Calculated properties

According to r2SCAN+rVV10, a surface Mo atom (bonded to 2 O and 10 Mo, and to Zn of the adsorbate; 1.1 Å below the adsorbate-free surface's top heavy atom) beside intact adsorbed ZnEt2 on Mo(110) slab with a p(2×1) array of O adatoms in threefold-coordinated hollows (½ monolayer) (surface coverage 0.89 nm⁻²) (remark: at best metastable, as a reacted form is lower) has a shortest bond length Mo-O of 2.04 Å, a longest bond length Mo-O of 2.05 Å, a shortest bond length Mo-Mo of 2.61 Å, a longest bond length Mo-Mo of 3.24 Å and a bond length Mo-Zn (to the adsorbate) of 2.91 Å.